formula & symmetry & case & measured & theory & remark & ionization potential [eV] \\
\hline
ZrSnS2Se2 & Pm & sheet, 2 layers & - & HSE06 & doubtful & 6.42 \\
scheelite-type PbWO4 & I41/a & (001) surface, 6.0 Å film & - & PBE0@PBE & - & 8.44 \\
sphalerite-type CdSe & - & (110) facet, 11.0 Å film & CdSe (wurtzite, P63mc): ionisation energy 6.62 eV ((110) face, photothreshold) & r²SCAN & - & 5.97 \\
r-BN & - & freestanding sheet, 3 layers & - & r2SCAN+rVV10 & doubtful & 5.86 \\